DFT results

Nb7La8O22(100) surface in Ccc2 (terminated by 4 O over 4 La) was studied in r2SCAN, where its surface energy equals 1.1 J/m2.
Within r2SCAN, Sr2SiO4(001) surface in Fddd (terminated by 2 O over Sr2Si) is found to have an outward shift δz of outer O atoms with respect to mid-slab of -0.11 Å.
The H interstitial (H_i) in SiSeS in C2/m was studied in r2SCAN+rVV10 with HSE06 band edges, where its transition level (1+/1-) above E_v equals 1.77 eV and its transition level (1+/1-) below E_c equals 1.38 eV.
IrAg2F8 in C2/m was studied in r2SCAN+rVV10, where its net spin moment equals 0.3 Bohr magnetons per atom.
Within r2SCAN, BeO(10-10) surface in P63/m (terminated by BeO over Be) is found to have an outward shift δz of outer O atoms with respect to mid-slab of -0.13 Å and an outward shift δz of outer Be atoms with respect to mid-slab of -0.30 Å.
A Mg-site vacancy (VMg) in Pt3Mg2O8 in C2/m was studied in r2SCAN with HSE06 band edges (remark: further charges may be stable), where its number of unpaired electrons in the -1 charge state equals 1 and its number of unpaired electrons in the -2 charge state equals 0.00.
ordered CuIn0.5Al0.5S2 in I-4 was studied in r2SCAN, where its NN Al–S separation equals 2.27 Å, its NN Cu–S separation equals 2.30 Å and its NN In–S separation equals 2.48 Å.
Ti8CN4(10-11) surface in R-3m (terminated by 4 Ti over CN2) was studied in r2SCAN, where its vacuum work function equals 4.7 eV.
Within r2SCAN, Ti4Pb2O9F2(110) surface in C2/m (terminated by Pb over O) is found to have a mean in-plane tensile surface stress of 1.0 N/m.
Ag diffusing interstitially in hcp Ag in P63/mmc (path: the easiest) was studied in r2SCAN on a learned potential's paths, where its migration energy equals 0.05 eV.
AlZnSbTe(11-20) surface in R3m (terminated by AlZnSbTe over AlZnSbTe) was studied in r2SCAN+rVV10, where its surface energy equals 0.6 J/m2.
The (112) surface of Ag2CuAsO4 in P1 (ending in half a plane of O over Ag2As, from the bulk band edges) was studied in HSE06, where its E_vac − E_CBM equals 4.9 eV.
TaCaO2N(100) surface in Pmc21 (terminated by N over Ta, from the bulk band edges) was studied in HSE06, where its IP equals 6.1 eV.
A neutral Sn-site vacancy (VSn) in L12 SnPt3 (Sn-rich conditions) was studied in r2SCAN, where its formation energy before geometry optimization equals 2.56 eV and its change in total magnetic moment equals 0.0 Bohr magnetons.
Within HSE06, interstitial Mg in C in Fd-3m (remark: further charges may be stable) is found to have a zero-phonon transition energy for electron capture by the q = +2 defect of 2.99 eV, a relaxation energy E_rel (electron capture, initial charge +2) of 1.42 eV, an avg. phonon energy (e⁻ capture at q = +2) of 48 meV, a lower bound on the Huang–Rhys factor S for electron capture in charge state +2 of 29.4, a classical CC-diagram barrier to nonradiative electron trapping by a defect of charge +2 of 0.44 eV and a luminescence band maximum for radiative capture of an electron by the defect with charge +2 of 1.58 eV.
Within r2SCAN+rVV10 with HSE06 band edges, Sb on Ge's site in CdIn2GeAs4 in I-42m (in the growth that favours it most) is found to have a ΔE_f(q = +1) with the Fermi energy at the VBM of 0.19 eV and a ΔE_f(q = 0) with the Fermi energy at the VBM of 0.66 eV.
Within HSE06, the (100) surface of Ba2GaSbS5 in Pnma (ending in S over Sb, from the bulk band edges) is found to have an E_vac − E_CBM of 3.4 eV.
Within r2SCAN with HSE06 band edges, a substitutional Sb impurity at the Sn site (SbSn) in chalcopyrite SnMgP2 is found to have a luminescence band width at 300 K for capture of a hole by the defect with charge 0 of 0.29 eV.
CrGaCu2O4(10-10) surface in P-3m1 (terminated by CuO2 over GaCr, from the bulk band edges) was studied in r2SCAN+U, where its E_vac − E_CBM equals 3.5 eV.
Within HSE06, C on O's site next to Mg on Zr's site in monoclinic ZrO2 in P21/c (remark: the host may rearrange around C_O–Mg_Zr(+6); C_O–Mg_Zr(+6) may not be converged) is found to have a net magnetic moment of the defect with charge +6 of 0 Bohr magnetons.
Within r2SCAN, Cu2Mg(110) surface in Fd-3m (terminated by MgCu over Cu and, on the other side, terminated by Cu over MgCu) is found to have a surface energy γ̄ (mean of top and bottom surfaces) of 1.43 J/m2 and a half the trace of the mean surface stress tensor (tensile positive) of 0.8 N/m.
InLa3Te6(111) surface in Cmc21 (terminated by La over Te, from the bulk band edges) was studied in r2SCAN+rVV10, where its IP equals 5.1 eV.
Within HSE06, Al on Hf's site next to N on O's site in monoclinic HfO2 in P21/c is found to have an E_b (energy released on pairing) for (Al_Hf–N_O)[3+] formed from Al_Hf[1-] + N_O[4+] of 3.17 eV and an E_b (energy released on pairing) for (Al_Hf–N_O)[2-] formed from Al_Hf[1-] + N_O[1-] of -0.32 eV.
A substitutional Fe impurity at the Zn site (FeZn) in 8H-ZnS (2b site (1/3, 2/3, 0.12)) was studied in r2SCAN with HSE06 band edges, where its emission FWHM at 300 K for electron capture in charge state +1 equals 0.30 eV.